Computed values

| Compound | Symmetry | Theory | Remark | ρ [g/cc] |
|---|---|---|---|---|
| CaZr4Ir5 | P4/mmm | r2SCAN | elastically unstable | 12.3 |